DFT results

Task: estimate the LAK on r2SCAN geometries result for an O atom (bonded to 2 Ga and 1 Zn at 1.84 to 1.95 Å) in low-density non-crystalline InGaZnO₄ (mass density 5.24 g/cm³) (defect-free, melt-quenched sample 3) (remark: such values missed their lab check; a learned potential made the glass).
Answer: electric quadrupole coupling constant C_Q of the O-17 nucleus 5.20 MHz